Crystal & Functional & Remark & Uncharged defect formation energy with solid arsenic as the reservoir [eV] \\
\hline
single As atom adsorbed on a suspended 2H-WS₂ monolayer & r2SCAN+rVV10 & not checked against measurements & 2.77 \\